DFT results

Compound  Symmetry  Functional  Stiffness coefficient c11 [GPa]  Stiffness coefficient c12 [GPa]  Stiffness coefficient c44 [GPa]
AgNiTe  F-43m  r2SCAN meta-GGA  128  78.8  17.1